{"formula": "Li₂Mg₂(SO₄)₃", "sg": "No. 60", "case": "F_{O} defect, site 8d at 0.06 0.45 0.64", "xc": "HSE06 hybrid DFT", "(+/−) level relative to the valence band maximum [eV]": 3.37, "(+/−) level's depth below the conduction band minimum [eV]": 4.40}
{"formula": "hafnium nickel phosphide (Hf₄NiP)", "sg": "No. 124", "case": "(100) slab, terminated by P over Hf and, on the other side, terminated by Hf over Hf and Ni", "xc": "r2SCAN meta-GGA", "avg. surface energy γs [J/m²]": 2.19, "directionally averaged mean tensile surface stress f [N/m]": 0.5}